{"formula": "CH₂CHCH on the Si-terminated RhSi(011) surface (MnP type, axes b < a < c) with a precoverage of 6.3 Cl per nm²", "case": "surface cell area 1.58 nm²", "xc": "rev-vdW-DF2", "shortest interfacial C–Rh bond, adsorbate C to surface Rh [Å]": 2.08, "length of the longest C-H bond within the adsorbed species [Å]": 1.10, "d_max(C-C) within the adsorbate [Å]": 1.48}